First-principles data

alpha-Al2O3 (space group R-3c), Ge on Al's site next to a vacancy of O, net spin 1 μB at charge 0 and 0 μB at charge -1 by HISS (remark: such values missed their lab check) => structural relaxation energy of the q = 0 state from the atomic positions of the q = -1 state 1.36 eV, Huang–Rhys factor S for relaxation in charge state 0 from the geometry of charge state -1 23, effective phonon energy ħΩ in charge state 0, along the 0/-1 configuration coordinate 49 meV, structural relaxation energy of the q = -1 state from the atomic positions of the q = 0 state 1.39 eV, Huang–Rhys factor S for relaxation in charge state -1 from the geometry of charge state 0 23, effective phonon energy ħΩ in charge state -1, along the 0/-1 configuration coordinate 52 meV
β-gallia (space group C2/m, No. 12), substitutional Sr impurity at the Ga site, on the Ga site with 6 O neighbours at a mean 2.00 Å, net spin 1 μB at charge 0 and 0 μB at charge -1 by DFT (r2SCAN) (remark: the same atoms are lower as another defect; from an extrapolated curve; such values missed their lab check) => structural relaxation energy of the q = 0 state from the atomic positions of the q = -1 state 0.58 eV, Huang–Rhys factor S for relaxation in charge state 0 from the geometry of charge state -1 16
wurtzite aluminium nitride, substitutional Ga impurity at the Al site neighboring a vacancy on the Al sublattice, net spin 2 μB at charge -1 and 1 μB at charge -2 by DFT (r2SCAN) (remark: such values missed their lab check) => structural relaxation energy of the q = -1 state from the atomic positions of the q = -2 state 0.47 eV, Huang–Rhys factor S for relaxation in charge state -1 from the geometry of charge state -2 7.0, effective phonon energy ħΩ in charge state -1, along the -1/-2 configuration coordinate 52 meV, structural relaxation energy of the q = -2 state from the atomic positions of the q = -1 state 0.53 eV, Huang–Rhys factor S for relaxation in charge state -2 from the geometry of charge state -1 7.5, effective phonon energy ħΩ in charge state -2, along the -1/-2 configuration coordinate 57 meV
low quartz (silicon(IV) oxide), substitutional B impurity at the Si site neighboring a substitutional P impurity at the Si site, net spin 1 μB at charge -1 and 0 μB at charge -2, in a metastable form at charge -1 by DD-r²SCAN (remark: one charge is never the lowest (negative U); the pair isn't bound at some charges; such values missed their lab check) => structural relaxation energy of the q = -1 state from the atomic positions of the q = -2 state 3.29 eV, structural relaxation energy of the q = -2 state from the atomic positions of the q = -1 state 3.05 eV
4H-SiC (space group P63mc), Mg on Si's site next to Si on C's site, on the hexagonal site of Si and the quasi-cubic site of C, net spin 2 μB at charge +2 and 1 μB at charge +1, in a metastable form at charge +2 by DD-r²SCAN (remark: it has rearranged away from the named sites; one charge is never the lowest (negative U); such values missed their lab check) => structural relaxation energy of the q = +2 state from the atomic positions of the q = +1 state 0.60 eV, Huang–Rhys factor S for relaxation in charge state +2 from the geometry of charge state +1 17, effective phonon energy ħΩ in charge state +2, along the +2/+1 configuration coordinate 31 meV, structural relaxation energy of the q = +1 state from the atomic positions of the q = +2 state 0.77 eV, Huang–Rhys factor S for relaxation in charge state +1 from the geometry of charge state +2 20, effective phonon energy ħΩ in charge state +1, along the +2/+1 configuration coordinate 34 meV
zircon-type hafnium(IV) silicate, substitutional Fe impurity at the Hf site, net spin 5 μB at charge -1 and 4 μB at charge -2 by DFT (r2SCAN) (remark: such values missed their lab check) => structural relaxation energy of the q = -1 state from the atomic positions of the q = -2 state 0.81 eV, Huang–Rhys factor S for relaxation in charge state -1 from the geometry of charge state -2 14, effective phonon energy ħΩ in charge state -1, along the -1/-2 configuration coordinate 47 meV, structural relaxation energy of the q = -2 state from the atomic positions of the q = -1 state 0.81 eV, Huang–Rhys factor S for relaxation in charge state -2 from the geometry of charge state -1 14, effective phonon energy ħΩ in charge state -2, along the -1/-2 configuration coordinate 46 meV
wurtzite gallium mononitride (space group P6_3mc, No. 186), substitutional Be impurity at the Ga site neighboring a vacancy on the N sublattice, net spin 0 μB at charge +2 and 1 μB at charge +1 by DD-r²SCAN (remark: one charge is never the lowest (negative U); such values missed their lab check) => structural relaxation energy of the q = +2 state from the atomic positions of the q = +1 state 0.98 eV, Huang–Rhys factor S for relaxation in charge state +2 from the geometry of charge state +1 43, effective phonon energy ħΩ in charge state +2, along the +2/+1 configuration coordinate 20 meV, structural relaxation energy of the q = +1 state from the atomic positions of the q = +2 state 1.04 eV, Huang–Rhys factor S for relaxation in charge state +1 from the geometry of charge state +2 42, effective phonon energy ħΩ in charge state +1, along the +2/+1 configuration coordinate 22 meV
zinc-blende gallium monophosphide (space group F-43m, No. 216), substitutional Zr impurity at the Ga site, net spin 0 μB at charge +1 and 1 μB at charge 0 by DFT (r2SCAN) (remark: such values missed their lab check) => structural relaxation energy of the q = +1 state from the atomic positions of the q = 0 state 0.09 eV, Huang–Rhys factor S for relaxation in charge state +1 from the geometry of charge state 0 3.6, effective phonon energy ħΩ in charge state +1, along the +1/0 configuration coordinate 22 meV, structural relaxation energy of the q = 0 state from the atomic positions of the q = +1 state 0.09 eV, Huang–Rhys factor S for relaxation in charge state 0 from the geometry of charge state +1 3.5, effective phonon energy ħΩ in charge state 0, along the +1/0 configuration coordinate 22 meV
m-hafnium dioxide, substitutional Sc impurity at the Hf site neighboring a vacancy on the O sublattice, on the O site with 4 Hf neighbours at a mean 2.20 Å, net spin 0 μB at charge -1 and 1 μB at charge -2 by DFT (r2SCAN) (remark: the pair isn't bound at some charges; one charge would lose its carrier to a band; such values missed their lab check) => structural relaxation energy of the q = -1 state from the atomic positions of the q = -2 state 0.68 eV, Huang–Rhys factor S for relaxation in charge state -1 from the geometry of charge state -2 17, effective phonon energy ħΩ in charge state -1, along the -1/-2 configuration coordinate 29 meV, effective phonon energy ħΩ in charge state -2, along the -1/-2 configuration coordinate 26 meV
anatase titanium(IV) oxide, substitutional N impurity at the O site, net spin 1 μB at charge +2 and 0 μB at charge +1, in a metastable form at charge +2 by DD-r²SCAN (remark: one charge is never the lowest (negative U); such values missed their lab check) => structural relaxation energy of the q = +2 state from the atomic positions of the q = +1 state 1.35 eV, Huang–Rhys factor S for relaxation in charge state +2 from the geometry of charge state +1 35, effective phonon energy ħΩ in charge state +2, along the +2/+1 configuration coordinate 34 meV, structural relaxation energy of the q = +1 state from the atomic positions of the q = +2 state 1.26 eV, Huang–Rhys factor S for relaxation in charge state +1 from the geometry of charge state +2 32, effective phonon energy ħΩ in charge state +1, along the +2/+1 configuration coordinate 34 meV
InGaZnO4 (space group P2/m), Si on Ga's site next to interstitial F, with its cations ordered, net spin 1 μB at charge +1 and 0 μB at charge 0, in a metastable form at charge 0 by DD-r²SCAN (remark: the same atoms are lower as another defect; such values missed their lab check) => structural relaxation energy of the q = +1 state from the atomic positions of the q = 0 state 1.35 eV, structural relaxation energy of the q = 0 state from the atomic positions of the q = +1 state 2.02 eV
diamond cubic Si (space group Fd-3m), interstitial Si, net spin 1 μB at charge +1 and 0 μB at charge 0, in a metastable form at charge +1 by HISS (remark: one charge is never the lowest (negative U); such values missed their lab check) => structural relaxation energy of the q = +1 state from the atomic positions of the q = 0 state 0.35 eV, structural relaxation energy of the q = 0 state from the atomic positions of the q = +1 state 0.40 eV